Relaxed structures from a DFT study of a Si dangling bond (backed by three O) near the interface of SiO2 on Si(001) (model 2)

They can include metastable forms and reference structures, such as a clean host or a free molecule. Learned potentials proposed many of the starting structures, and made any amorphous part.

A reaction's end (H7O84SSi167, net moment 1 μB), relaxed in r2SCAN:
259
Lattice="12.1738 0 0 0 12.1738 0 0.0833 -0.0539 29.9199" pbc="T T T"
H 12.139 8.18 0.078
Si 9.068 6.938 0.203
Si 7.018 10.739 0.587
Si 4.112 5.238 0.67
O 7.855 7.923 0.669
Si 0.942 0.417 0.84
O 8.613 5.562 0.927
O 3.872 6.794 1.05
H 3.529 1.23 1.144
Si 11.165 7.748 1.094
O 2.046 11.42 1.146
Si 4.914 1.761 1.237
Si 10.069 3.003 1.153
Si 0.03 4.084 1.249
Si 10.911 11.652 1.277
O 2.994 9.098 1.881
Si 7.323 8.825 1.954
Si 6.148 0.058 2.237
Si 8.735 4.598 2.248
Si 1.141 2.329 2.326
Si 4.742 3.761 2.38
Si 3.546 7.645 2.406
Si 9.927 1.14 2.523
Si 12.059 6.067 2.469
Si 10.995 9.651 2.466
Si 2.517 10.559 2.455
Si 6.741 4.274 3.541
Si 5.589 7.992 3.506
Si 9.038 9.183 3.625
Si 4.351 11.495 3.622
Si 7.929 0.659 3.657
Si 2.966 3.005 3.692
Si 1.802 6.675 3.701
Si 10.278 5.463 3.828
Si 0.639 10.217 3.826
Si 11.657 1.808 3.902
Si 6.129 6.125 4.898
Si 3.681 1.161 4.982
Si 7.311 2.481 4.997
Si 9.643 7.351 5.048
Si 4.942 9.709 5.012
Si 8.493 10.986 5.021
Si 2.394 4.841 5.052
Si 0.057 12.096 5.137
Si 10.973 3.658 5.164
Si 1.227 8.427 5.164
Si 4.293 5.479 6.307
Si 1.9 0.559 6.42
Si 5.49 1.829 6.351
Si 9.113 3.036 6.428
Si 7.857 6.703 6.4
Si 11.506 7.886 6.428
Si 3.107 9.093 6.396
Si 6.706 10.354 6.401
Si 10.338 11.534 6.402
Si 0.619 4.273 6.485
Si 6.102 0.009 7.731
Si 4.882 3.658 7.711
Si 3.683 7.273 7.737
Si 9.742 1.191 7.754
Si 1.25 2.397 7.764
Si 8.497 4.875 7.759
Si 12.143 6.09 7.812
Si 7.281 8.527 7.761
Si 10.94 9.724 7.775
Si 2.491 10.916 7.769
Si 7.926 0.58 9.101
Si 11.584 1.78 9.108
Si 3.068 3.035 9.104
Si 6.686 4.25 9.118
Si 10.315 5.464 9.142
Si 1.836 6.718 9.106
Si 5.467 7.917 9.122
Si 9.11 9.115 9.114
Si 0.624 10.332 9.099
Si 4.301 11.568 9.11
Si 7.293 2.388 10.45
Si 10.939 3.604 10.446
Si 2.443 4.876 10.433
Si 3.674 1.2 10.474
Si 6.096 6.102 10.465
Si 9.724 7.315 10.48
Si 1.227 8.537 10.488
Si 4.878 9.756 10.48
Si 8.529 10.94 10.476
Si 12.195 12.132 10.492
Si 1.863 0.561 11.845
Si 5.491 1.789 11.846
Si 9.117 2.963 11.799
Si 0.598 4.266 11.755
Si 4.267 5.482 11.797
Si 7.907 6.729 11.839
Si 11.547 7.942 11.832
Si 3.046 9.184 11.842
Si 6.702 10.365 11.831
Si 10.365 11.497 11.85
Si 1.253 2.453 13.077
Si 4.914 3.659 13.145
Si 8.495 4.825 13.079
Si 12.125 6.08 13.11
Si 3.668 7.332 13.118
Si 9.714 1.13 13.181
Si 7.348 8.595 13.208
Si 6.041 12.129 13.244
Si 10.98 9.716 13.303
Si 2.429 10.938 13.319
Si 11.619 1.792 14.383
Si 3.074 3.054 14.435
Si 10.273 5.437 14.434
Si 1.786 6.756 14.379
Si 6.739 4.261 14.519
Si 5.5 7.941 14.474
Si 7.878 0.521 14.58
Si 9.139 9.159 14.687
Si 0.604 10.332 14.741
Si 4.262 11.503 14.712
Si 2.559 4.985 15.649
Si 10.993 3.594 15.699
Si 7.413 2.442 15.849
Si 6.341 6.2 15.8
Si 12.181 0.149 15.945
Si 3.65 1.305 15.883
Si 9.395 7.107 15.859
Si 1.126 8.351 16
Si 4.821 9.549 16.058
Si 8.494 10.981 16.129
O 7.858 6.651 16.415
Si 0.632 4.45 16.878
Si 4.211 6.04 17.017
Si 5.526 2.004 17.129
Si 9.396 2.64 17.14
Si 10.143 0.295 17.161
Si 11.456 7.241 17.154
Si 1.815 0.896 17.301
Si 3.192 8.224 17.295
O 12.139 5.807 17.534
Si 6.709 9.916 17.452
O 5.302 3.349 18.018
O 5.83 0.824 18.185
H 2.223 11.938 18.176
Si 1.456 2.979 18.456
O 9.265 3.492 18.572
O 11.256 7.867 18.631
Si 4.25 4.395 18.669
O 3.009 8.537 18.907
Si 5.979 11.565 18.887
O 2.877 3.587 19.003
O 10.111 10.159 19.024
Si 10.663 11.659 19.261
Si 7.187 8.436 19.36
O 6.253 7.094 19.5
O 8.761 8.005 19.531
Si 10.241 8.661 19.579
O 0.434 2.932 19.717
O 4.607 11.304 19.708
O 12.205 11.697 19.804
O 7.236 11.66 19.907
Si 8.942 3.253 20.149
O 4.862 4.906 20.074
O 7.942 1.984 20.198
O 9.778 0.138 20.451
Si 2.938 8.318 20.517
H 6.816 9.266 20.529
Si 5.368 6.328 20.646
Si 8.217 0.473 20.689
O 2.411 0.022 20.889
O 10.302 2.896 20.947
O 8.219 4.471 20.94
O 4.057 7.231 20.989
O 1.431 7.92 20.954
O 10.98 8.737 21.005
Si 3.719 11.232 21.049
Si 11.898 2.769 21.15
Si 0.813 12.119 21.177
O 3.254 9.708 21.263
O 0.202 1.338 21.727
Si 12.187 7.948 21.743
O 11.681 6.417 21.821
O 6.287 5.938 21.932
H 8.433 9.685 22.109
O 0.143 3.89 22.219
Si 7.337 4.743 22.292
O 0.614 11.014 22.314
O 4.633 11.641 22.314
S 7.829 0.154 22.69
O 6.63 3.354 22.765
Si 11.999 5.297 22.927
H 9.014 0.697 23.011
O 0.117 8.661 23.204
O 8.25 5.203 23.555
Si 12.211 10.237 23.593
O 1.125 5.79 23.728
Si 4.636 -0.02 23.847
O 4.973 1.55 23.805
O 10.702 10.779 23.858
O 10.808 5.254 23.998
Si 6.112 2.632 24.13
O 3.162 11.884 24.459
Si 9.415 4.764 24.599
O 9.533 3.148 24.727
O 5.721 11.411 24.778
O 0.967 10.509 24.898
O 7.279 1.934 25.028
O 5.428 3.772 25.032
O 5.558 6.372 24.974
O 6.276 8.882 25.002
O 8.23 10.556 24.981
O 3.187 5.238 25.052
Si 9.736 11.087 25.125
Si 1.601 5.4 25.208
O 9.616 0.533 25.317
Si 8.822 1.939 25.529
Si 4.7 5.107 25.505
Si 6.718 10.36 25.469
Si 2.39 10.966 25.533
O 0.93 3.966 25.617
Si 6.019 7.593 25.92
O 3.292 9.685 25.943
O 9.188 5.442 26.057
O 1.219 6.607 26.224
O 10.395 10.194 26.287
O 2.895 2.461 26.52
O 7.368 7.225 26.729
O 0.44 1.537 26.843
Si 1.359 2.898 26.768
O 2.157 11.757 26.922
O 4.853 7.896 27
O 8.857 2.289 27.097
O 4.717 5.139 27.124
O 6.647 10.463 27.098
H 3.603 2.606 27.157
Si 8.271 6.003 27.269
Si 3.714 8.976 27.346
Si 1.077 7.401 27.63
O 12.019 8.486 27.566
Si 0.914 0.231 27.717
Si 11.159 9.869 27.653
O 7.298 4.79 27.752
O 2.418 8.249 27.976
O 12.045 11.194 27.961
O 5.429 2.891 28.077
Si 5.765 4.485 28.148
O 1.152 3.673 28.155
O 5.488 0.269 28.313
O 4.372 10.036 28.396
Si 5.794 10.839 28.445
O 9.274 0.145 28.519
O 9.147 6.57 28.516
Si 8.892 1.72 28.588
O 0.903 6.245 28.767
O 10.002 9.78 28.81
Si 5.86 1.663 29.058
O 1.294 0.778 29.198
O 7.454 1.816 29.313
Si 1.31 4.756 29.32
O 9.891 2.624 29.471
O 5.493 5.1 29.61
Si 9.38 11.093 29.617
O 2.882 4.701 29.77

A reaction's end (H7O84SSi167, net moment 1 μB), relaxed in r2SCAN:
259
Lattice="12.1738 0 0 0 12.1738 0 0.0833 -0.0539 29.9199" pbc="T T T"
H 12.137 8.186 0.073
Si 9.068 6.943 0.199
Si 7.018 10.745 0.581
Si 4.111 5.243 0.666
O 7.855 7.927 0.666
Si 0.943 0.422 0.836
O 8.615 5.566 0.922
O 3.868 6.798 1.046
H 3.53 1.235 1.139
Si 11.164 7.754 1.091
O 2.046 11.425 1.143
Si 4.914 1.767 1.233
Si 10.069 3.008 1.15
Si 0.03 4.09 1.247
Si 10.912 11.657 1.273
O 2.993 9.103 1.878
Si 7.323 8.831 1.95
Si 6.148 0.063 2.233
Si 8.735 4.604 2.244
Si 1.141 2.335 2.323
Si 4.741 3.766 2.377
Si 3.545 7.65 2.402
Si 9.927 1.145 2.52
Si 12.059 6.073 2.466
Si 10.995 9.657 2.462
Si 2.517 10.564 2.451
Si 6.741 4.28 3.537
Si 5.588 7.998 3.502
Si 9.037 9.189 3.621
Si 4.351 11.501 3.618
Si 7.929 0.665 3.653
Si 2.966 3.011 3.689
Si 1.802 6.681 3.698
Si 10.277 5.469 3.825
Si 0.639 10.223 3.823
Si 11.657 1.813 3.899
Si 6.129 6.13 4.894
Si 3.681 1.166 4.978
Si 7.311 2.487 4.993
Si 2.394 4.846 5.049
Si 9.643 7.357 5.045
Si 4.942 9.715 5.008
Si 8.493 10.992 5.018
Si 0.057 12.101 5.134
Si 10.973 3.664 5.161
Si 1.227 8.432 5.161
Si 5.49 1.834 6.347
Si 4.293 5.485 6.303
Si 1.9 0.565 6.417
Si 9.113 3.041 6.424
Si 7.856 6.708 6.396
Si 11.506 7.892 6.425
Si 3.107 9.098 6.393
Si 6.706 10.36 6.398
Si 10.338 11.54 6.399
Si 0.619 4.278 6.481
Si 6.102 0.014 7.727
Si 4.882 3.664 7.707
Si 3.683 7.279 7.734
Si 9.741 1.196 7.751
Si 1.25 2.403 7.76
Si 8.497 4.881 7.756
Si 12.143 6.096 7.809
Si 7.281 8.533 7.758
Si 10.94 9.73 7.772
Si 2.491 10.922 7.766
Si 7.925 0.586 9.098
Si 11.584 1.785 9.105
Si 3.068 3.041 9.1
Si 6.686 4.256 9.115
Si 10.315 5.47 9.138
Si 1.836 6.724 9.103
Si 5.467 7.923 9.118
Si 9.11 9.121 9.111
Si 0.624 10.338 9.096
Si 4.301 11.574 9.107
Si 7.292 2.394 10.447
Si 10.939 3.61 10.443
Si 2.443 4.882 10.43
Si 3.674 1.206 10.47
Si 6.096 6.107 10.461
Si 9.725 7.321 10.477
Si 1.227 8.542 10.485
Si 4.878 9.761 10.476
Si 8.529 10.946 10.473
Si 12.195 12.138 10.489
Si 1.863 0.567 11.842
Si 5.49 1.795 11.843
Si 9.117 2.968 11.796
Si 0.598 4.272 11.751
Si 4.268 5.488 11.793
Si 7.907 6.735 11.835
Si 11.547 7.947 11.829
Si 3.046 9.19 11.838
Si 6.702 10.371 11.828
Si 10.365 11.503 11.847
Si 1.252 2.459 13.074
Si 4.913 3.665 13.143
Si 8.495 4.831 13.075
Si 12.125 6.085 13.106
Si 3.67 7.337 13.114
Si 9.713 1.137 13.179
Si 7.348 8.601 13.205
Si 6.04 12.135 13.242
Si 10.98 9.722 13.299
Si 2.43 10.944 13.316
Si 11.618 1.799 14.381
Si 3.072 3.06 14.433
Si 10.272 5.443 14.431
Si 1.788 6.76 14.374
Si 6.739 4.268 14.515
Si 5.501 7.947 14.472
Si 7.877 0.527 14.578
Si 9.139 9.164 14.683
Si 0.605 10.338 14.736
Si 4.262 11.508 14.71
Si 2.556 4.991 15.648
Si 10.992 3.601 15.698
Si 7.413 2.45 15.846
Si 6.341 6.205 15.797
Si 12.181 0.155 15.941
Si 3.648 1.31 15.88
Si 9.396 7.113 15.855
Si 1.13 8.356 15.991
Si 4.823 9.554 16.057
Si 8.493 10.986 16.125
O 7.859 6.657 16.411
Si 0.628 4.46 16.88
Si 4.212 6.043 17.015
Si 5.525 2.01 17.124
Si 9.396 2.645 17.138
Si 11.459 7.253 17.146
Si 10.144 0.297 17.156
Si 1.813 0.904 17.298
Si 3.193 8.228 17.291
O 12.135 5.817 17.537
Si 6.712 9.918 17.453
O 5.297 3.347 18.024
O 5.842 0.822 18.168
H 2.219 11.946 18.174
Si 1.451 2.986 18.455
O 9.264 3.496 18.57
O 11.268 7.904 18.613
Si 4.247 4.398 18.669
O 3.008 8.541 18.903
Si 5.978 11.569 18.884
O 2.872 3.595 19.004
O 10.081 10.169 19.043
Si 10.652 11.664 19.26
Si 7.196 8.431 19.353
O 6.253 7.095 19.497
O 8.769 7.987 19.515
Si 10.24 8.665 19.573
O 0.429 2.931 19.715
O 4.599 11.319 19.697
O 12.195 11.693 19.803
O 7.224 11.67 19.916
Si 8.938 3.262 20.148
O 4.859 4.911 20.074
O 7.931 1.998 20.198
O 9.772 0.163 20.442
Si 2.939 8.325 20.513
H 6.84 9.263 20.525
Si 5.367 6.333 20.645
Si 8.21 0.487 20.687
O 2.403 0.028 20.882
O 10.298 2.908 20.949
O 8.217 4.482 20.938
O 4.059 7.239 20.986
O 1.433 7.927 20.953
O 10.979 8.731 21
Si 3.714 11.243 21.041
Si 11.893 2.771 21.149
Si 0.806 12.119 21.173
O 3.256 9.716 21.256
O 0.19 1.336 21.724
Si 12.188 7.947 21.739
O 11.688 6.415 21.815
O 6.284 5.944 21.932
H 8.503 9.813 22.05
O 0.145 3.887 22.22
Si 7.335 4.75 22.291
O 0.614 11.013 22.31
O 4.629 11.656 22.304
S 7.834 0.166 22.69
O 6.63 3.36 22.765
Si 12.001 5.296 22.924
H 9.027 0.696 23.006
O 0.112 8.661 23.201
O 8.249 5.21 23.555
Si 12.211 10.237 23.589
O 1.125 5.792 23.727
Si 4.634 -0.012 23.84
O 4.971 1.557 23.805
O 10.704 10.784 23.856
O 10.807 5.257 23.992
Si 6.112 2.638 24.129
O 3.162 11.888 24.453
Si 9.414 4.768 24.596
O 9.532 3.151 24.722
O 5.722 11.415 24.764
O 0.969 10.509 24.893
O 7.277 1.938 25.029
O 5.43 3.779 25.032
O 5.553 6.379 24.97
O 6.275 8.887 24.996
O 8.231 10.558 24.974
O 3.185 5.237 25.051
Si 9.736 11.091 25.122
Si 1.601 5.402 25.206
O 9.614 0.537 25.317
Si 8.821 1.944 25.526
Si 4.7 5.113 25.503
Si 6.717 10.366 25.461
Si 2.391 10.97 25.528
O 0.929 3.968 25.615
Si 6.018 7.599 25.916
O 3.295 9.69 25.938
O 9.191 5.445 26.055
O 1.22 6.609 26.223
O 10.395 10.197 26.284
O 2.893 2.464 26.525
O 7.369 7.229 26.721
O 0.438 1.54 26.841
Si 1.357 2.901 26.768
O 2.156 11.76 26.916
O 4.856 7.903 26.999
O 8.86 2.296 27.093
O 4.717 5.147 27.122
O 6.644 10.472 27.09
H 3.602 2.617 27.16
Si 8.272 6.008 27.264
Si 3.716 8.982 27.343
Si 1.078 7.406 27.627
O 12.019 8.489 27.563
Si 11.159 9.872 27.649
Si 0.914 0.234 27.713
O 7.299 4.796 27.749
O 2.419 8.255 27.971
O 12.045 11.197 27.958
O 5.428 2.898 28.073
Si 5.765 4.492 28.146
O 1.145 3.679 28.153
O 5.488 0.276 28.308
O 4.372 10.044 28.392
Si 5.794 10.846 28.439
O 9.274 0.15 28.515
O 9.146 6.577 28.512
Si 8.893 1.726 28.585
O 0.905 6.251 28.766
O 10.002 9.785 28.807
Si 5.86 1.67 29.054
O 1.294 0.781 29.194
O 7.454 1.822 29.308
Si 1.309 4.761 29.318
O 9.892 2.629 29.468
O 5.493 5.107 29.608
Si 9.38 11.098 29.614
O 2.883 4.702 29.765

A reaction's end (H7O84SSi167, net moment 1 μB), relaxed in r2SCAN:
259
Lattice="12.1738 0 0 0 12.1738 0 0.0833 -0.0539 29.9199" pbc="T T T"
H 12.123 8.175 0.068
Si 9.07 6.947 0.22
Si 7.02 10.748 0.595
Si 4.107 5.237 0.675
O 7.856 7.939 0.663
Si 0.941 0.42 0.843
O 8.596 5.568 0.92
O 3.849 6.791 1.044
H 3.517 1.237 1.123
Si 10.067 3.01 1.127
Si 11.165 7.751 1.105
O 2.046 11.422 1.138
Si 4.901 1.765 1.241
Si 0.028 4.088 1.248
Si 10.914 11.655 1.28
O 2.99 9.101 1.869
Si 7.321 8.829 1.96
Si 6.141 0.065 2.242
Si 8.735 4.598 2.24
Si 1.142 2.333 2.324
Si 4.738 3.764 2.385
Si 3.54 7.649 2.405
Si 9.922 1.153 2.508
Si 12.062 6.069 2.473
Si 10.995 9.657 2.47
Si 2.516 10.561 2.452
Si 6.743 4.276 3.538
Si 5.585 7.997 3.501
Si 9.036 9.189 3.626
Si 4.346 11.498 3.623
Si 7.93 0.666 3.652
Si 2.964 3.007 3.697
Si 1.804 6.68 3.706
Si 10.274 5.465 3.822
Si 0.641 10.223 3.828
Si 11.651 1.814 3.895
Si 6.129 6.129 4.891
Si 3.681 1.165 4.984
Si 7.31 2.486 4.994
Si 9.647 7.353 5.046
Si 4.941 9.711 5.011
Si 8.494 10.994 5.019
Si 2.395 4.845 5.055
Si 0.054 12.102 5.136
Si 10.97 3.664 5.162
Si 1.227 8.433 5.168
Si 4.295 5.485 6.306
Si 1.897 0.565 6.421
Si 5.49 1.834 6.351
Si 9.113 3.039 6.427
Si 7.858 6.706 6.395
Si 11.507 7.89 6.433
Si 3.108 9.099 6.397
Si 6.706 10.361 6.399
Si 10.337 11.54 6.404
Si 0.618 4.276 6.484
Si 6.103 0.014 7.732
Si 4.883 3.666 7.711
Si 3.685 7.277 7.737
Si 9.741 1.198 7.756
Si 1.251 2.401 7.763
Si 8.501 4.879 7.757
Si 12.147 6.095 7.812
Si 7.284 8.534 7.757
Si 10.942 9.73 7.775
Si 2.488 10.922 7.769
Si 7.926 0.585 9.104
Si 11.584 1.786 9.109
Si 3.069 3.042 9.103
Si 6.689 4.254 9.117
Si 10.318 5.469 9.142
Si 1.84 6.723 9.107
Si 5.471 7.923 9.119
Si 9.111 9.123 9.114
Si 0.623 10.338 9.102
Si 4.299 11.575 9.109
Si 10.939 3.611 10.448
Si 2.448 4.88 10.434
Si 3.673 1.208 10.473
Si 7.292 2.394 10.451
Si 6.1 6.107 10.46
Si 9.728 7.321 10.479
Si 1.228 8.543 10.489
Si 4.881 9.761 10.474
Si 8.53 10.949 10.477
Si 12.194 12.138 10.494
Si 1.862 0.569 11.845
Si 5.487 1.798 11.848
Si 9.117 2.971 11.799
Si 0.599 4.273 11.756
Si 4.275 5.485 11.793
Si 7.911 6.734 11.836
Si 11.548 7.949 11.835
Si 3.05 9.189 11.835
Si 6.702 10.372 11.83
Si 10.364 11.509 11.851
Si 1.254 2.46 13.079
Si 8.501 4.831 13.079
Si 12.122 6.084 13.111
Si 3.681 7.333 13.108
Si 9.713 1.143 13.185
Si 4.914 3.67 13.155
Si 7.349 8.602 13.204
Si 6.038 12.134 13.245
Si 10.982 9.725 13.3
Si 2.435 10.945 13.307
Si 11.615 1.814 14.39
Si 3.069 3.066 14.444
Si 10.269 5.447 14.443
Si 1.8 6.753 14.363
Si 6.741 4.28 14.52
Si 5.506 7.937 14.472
Si 7.874 0.533 14.581
Si 9.147 9.151 14.679
Si 0.615 10.341 14.727
Si 4.26 11.507 14.713
Si 10.98 3.608 15.723
Si 2.539 4.99 15.664
Si 7.402 2.455 15.844
Si 6.345 6.209 15.808
Si 12.192 0.157 15.933
Si 3.641 1.309 15.883
Si 9.399 7.113 15.867
Si 1.154 8.358 15.966
Si 4.822 9.548 16.049
Si 8.492 10.976 16.108
O 7.859 6.668 16.439
Si 0.603 4.495 16.905
Si 4.213 6.039 17.011
Si 10.139 0.281 17.13
Si 5.513 2.018 17.116
Si 9.379 2.63 17.139
Si 11.477 7.29 17.11
Si 1.806 0.931 17.304
Si 3.2 8.221 17.279
Si 6.717 9.9 17.441
O 12.12 5.856 17.579
O 5.277 3.323 18.063
O 5.867 0.824 18.162
H 2.2 11.991 18.209
Si 1.441 3.017 18.464
O 11.325 8.057 18.539
O 9.226 3.455 18.603
Si 4.241 4.407 18.675
Si 5.945 11.557 18.842
O 3.006 8.546 18.898
O 2.856 3.627 19.037
O 9.964 10.193 19.181
Si 10.642 11.658 19.228
Si 7.243 8.414 19.323
O 8.807 7.908 19.434
O 6.255 7.126 19.535
Si 10.242 8.655 19.544
O 0.426 2.931 19.741
O 4.581 11.325 19.688
O 12.166 11.664 19.814
O 7.176 11.701 19.938
O 4.874 4.918 20.081
Si 8.943 3.321 20.184
O 9.76 0.239 20.404
O 7.879 2.082 20.356
Si 8.207 0.548 20.547
Si 2.93 8.324 20.499
H 7.007 9.256 20.529
Si 5.358 6.344 20.655
O 2.381 0.022 20.897
O 1.422 7.935 20.945
O 10.291 2.938 20.988
O 8.234 4.55 20.962
O 4.043 7.241 20.995
O 10.942 8.662 20.996
Si 3.696 11.239 21.029
Si 11.893 2.769 21.167
Si 0.783 12.106 21.172
O 3.249 9.714 21.256
O 0.149 1.312 21.727
Si 12.18 7.915 21.727
O 11.715 6.373 21.808
O 6.267 5.961 21.959
O 0.158 3.853 22.268
Si 7.331 4.781 22.309
O 0.582 10.996 22.306
O 4.628 11.659 22.288
H 8.135 10.901 22.398
S 7.806 0.014 22.632
O 6.639 3.361 22.746
Si 12.019 5.278 22.942
H 9.03 0.331 23.107
O 0.088 8.637 23.191
O 8.236 5.207 23.589
Si 12.2 10.209 23.584
O 1.139 5.788 23.739
Si 4.612 -0.015 23.829
O 4.995 1.548 23.777
O 10.677 10.748 23.854
O 10.806 5.269 23.993
Si 6.117 2.647 24.114
O 3.145 11.892 24.443
Si 9.423 4.782 24.618
O 9.551 3.162 24.746
O 5.72 11.398 24.723
O 7.335 1.87 24.881
O 0.956 10.498 24.882
O 8.216 10.616 24.909
O 3.216 5.21 25.038
O 5.576 6.369 24.969
O 6.315 8.881 24.991
O 5.479 3.767 25.056
Si 9.746 11.076 25.149
Si 1.63 5.393 25.213
O 9.649 0.535 25.266
Si 8.838 1.935 25.511
Si 4.724 5.105 25.515
Si 6.713 10.37 25.463
Si 2.378 10.964 25.523
O 0.951 3.96 25.611
Si 6.036 7.593 25.916
O 3.298 9.693 25.918
O 9.206 5.454 26.074
O 1.261 6.603 26.227
O 10.352 10.158 26.301
O 2.907 2.474 26.55
O 7.381 7.231 26.727
O 0.444 1.538 26.831
Si 1.363 2.902 26.779
O 2.149 11.756 26.906
O 4.859 7.911 26.973
O 8.788 2.245 27.076
O 4.738 5.149 27.127
O 6.665 10.493 27.077
H 3.596 2.603 27.211
Si 8.284 6.014 27.289
Si 3.723 8.991 27.331
O 12.027 8.482 27.547
Si 1.094 7.402 27.632
Si 0.908 0.232 27.711
Si 11.156 9.853 27.665
O 7.31 4.798 27.757
O 12.031 11.194 27.914
O 2.427 8.27 27.962
O 5.446 2.9 28.08
O 1.125 3.686 28.152
Si 5.777 4.493 28.166
O 5.502 0.284 28.292
O 4.389 10.055 28.363
Si 5.812 10.857 28.447
O 9.27 0.133 28.505
O 9.158 6.588 28.524
Si 8.881 1.706 28.589
O 0.922 6.253 28.767
O 10.007 9.776 28.82
Si 5.859 1.669 29.072
O 1.285 0.768 29.189
O 7.455 1.814 29.327
Si 1.314 4.758 29.329
O 9.895 2.626 29.433
O 5.498 5.115 29.618
Si 9.382 11.094 29.631
O 2.896 4.69 29.741
